InAl₂P₂As [P3m1] | DFT (PBEsol) | unit cell dimension a: 4.013 Å | unit-cell parameter c: 9.832 Å
NbS₂ [P6₃/mmc], substitutional Ta on the Nb site, 1 in 8 | PBE+D3(BJ) | unit cell dimension a: 3.303 Å | unit-cell parameter c: 11.52 Å | mean dopant–neighbour distance over the 6 closest atoms: 2.461 Å | atomic volume change ΔΩ/Ω0: 0.270 %
Y3SiN4Br [P-43m], In substituting for Y, 1 in 12 | DFT (PBE) | unit cell dimension a: 5.246 Å | mean dopant–neighbour distance over the 6 closest atoms: 2.519 Å | atomic volume change ΔΩ/Ω0: -0.009 %
Ga4Se3S [Cm] | r²SCAN+D3(BJ) | unit cell dimension a: 16.06 Å | lattice parameter b: 3.711 Å | unit-cell parameter c: 6.423 Å | mass density: 4.797 g/cm³ | average distance from each atom to its closest neighbor: 2.405 Å | β (conventional cell): 97.57 deg